First-principles data

| Compound | Space group | Case | Theory | Remark | Result |
|---|---|---|---|---|---|
| NiIn3 | P42/mnm | (100) surface plane, 10.1 Å thin film | GAM | - | WF 3.9 eV |
| In3Sn | I4/mmm | - | MACE-MPA-0 (machine-learned potential) | doubtful: it relaxed to a cell whose proportions differ from the given one's by over 8% | bulk modulus B0 33 GPa |